Computed values

Crystal; Space group; Case; Method; W-Si bond length (most elongated bond of this type) under a shear strain of 17.5% [Å]; W-Si bond length (most elongated bond of this type) under a shear strain of 21% [Å]; W-Si bond length (most elongated bond of this type) under a shear strain of 22.6% [Å]; W-Si bond length (most elongated bond of this type) under a shear strain of 24.5% [Å]; W-Si bond length (most elongated bond of this type) under a shear strain of 28% [Å]
pentatungsten trisilicide (W5Si3); I4/mcm; W5Si3-type, (010)[001] shear, other stress components relaxed; DFT (r2SCAN); 3.124; 3.218; 3.270; 3.321; 3.414